r²SCAN+rVV10 run on alpha-cristobalite SiO₂ (101) surface carrying 4.9 × 10¹⁴ NH₂/cm², band of the antisymmetric N-H stretch of weakly hydrogen-bonded NH2 bonded to Si (8 modes per cell), 1.6 nm² supercell (remark: such values missed their lab check in r2SCAN+rVV10; one of several forms of this termination) finished: ω_harm (lowest mode of the band) = 3577 cm^-1, highest harmonic normal-mode frequency within the band = 3612 cm^-1
r²SCAN+rVV10 run on Si(110) covered with adsorbed H, band of the bend of GeH bonded to three Si (2 modes per cell) at the reacting site before the step H* + H* → H2(g) (at two bonded surface atoms (Si-H and Ge-H)), 1.3 nm² supercell finished: ω_harm (lowest mode of the band) = 576 cm^-1, highest harmonic normal-mode frequency within the band = 582 cm^-1
r²SCAN+rVV10 run on clean (0001) surface of the β polymorph of Si₃N₄, band of the rock of CH3 bonded to C (mixed with the rock of CH3 bonded to N; rock of CH2 bonded to C and N; the highest in wavenumber of 4 such; 2 modes per cell) at the reacting site after the step Hf(NEtMe)4 → Hf(NEtMe)3* + NEtMe*, 1.5 nm² supercell (remark: such values missed their lab check in r2SCAN+rVV10; the product may have lower forms) finished: ω_harm (lowest mode of the band) = 1214 cm^-1, highest harmonic normal-mode frequency within the band = 1226 cm^-1
r²SCAN+rVV10 run on H-covered Ge(001)-2×1, with its top layer of Si, band of the scissor of SiH2 bonded to two Ge (2 modes per cell) at the reacting site before the step H* + H* → H2(g) (with both atoms from the first of two neighbouring top atoms that aren't dimerised (SiH-H and SiH-H); each site atom also has an outer H), 2.6 nm² supercell finished: ω_harm (lowest mode of the band) = 897 cm^-1, highest harmonic normal-mode frequency within the band = 914 cm^-1, harmonic wavenumber for polarization perpendicular to the surface = 914 cm^-1, harmonic wavenumber for an electric field parallel to the surface = 897 cm^-1
r²SCAN+rVV10 run on hydroxylated monoclinic HfO₂(1̄11) with terminal and bridging OH densities of 2.3 and 2.3 nm⁻² respectively, band of the bend of OH bonded to two Hf (the lower in wavenumber of 2 such; 2 modes per cell) at the reacting site before the step O-H* + Hf(OMe)4 → O-Hf(OMe)3* + MeOH, 1.3 nm² supercell (remark: such values missed their lab check in r2SCAN+rVV10) finished: ω_harm (lowest mode of the band) = 923 cm^-1, highest harmonic normal-mode frequency within the band = 943 cm^-1
r²SCAN+rVV10 run on hydroxylated α-Al₂O₃(0001) (15.3 bridging OH/nm²), band of the bend of OH bonded to two Al (mixed with the bend of OH bonded to two Al and Mo; the 2nd highest in wavenumber of 4 such; 5 modes per cell) at the reacting site after the step O-H* + O-MoF5* → (O)2MoF4* + HF (earlier: MoF6 binds at O-H and loses F as HF), 1.4 nm² supercell (remark: such values missed their lab check in r2SCAN+rVV10; the product may have lower forms) finished: ω_harm (lowest mode of the band) = 864 cm^-1, highest harmonic normal-mode frequency within the band = 962 cm^-1, harmonic wavenumber for polarization perpendicular to the surface = 919 cm^-1, harmonic wavenumber for an electric field parallel to the surface = 930 cm^-1
r²SCAN+rVV10 run on bare AlN(10-10), band of the rock of CH3 bonded to Si (mixed with the rock of CH3 bonded to Al and Si; the 2nd highest in wavenumber of 3 such; 2 modes per cell) at the reacting site after the step SiMe3(NMe2) → SiMe3* + NMe2*, 0.9 nm² supercell (remark: the product may have lower forms) finished: ω_harm (lowest mode of the band) = 827 cm^-1, highest harmonic normal-mode frequency within the band = 832 cm^-1